Computed values

formula; symmetry; method; remark; result
Ba4SbTe2Cl; I4/mmm; vdW-DF-cx; doubtful; CBM effective mass 0.32 mₑ
Sn2Zn3Te5; #119; PBEsol; -; heat of formation -0.16 eV/atom